First-principles data

| Compound | Space group | Case | Method | Remark | Highest zone-center phonon [cm⁻¹] |
|---|---|---|---|---|---|
| MnFeInGa | Pmmm | -1% biaxial strain in the (010) plane | SevenNet-l3i5 (machine-learned potential) | doubtful: it relaxed to a cell whose proportions differ from the given one's by over 8%; without LO-TO splitting | 234 |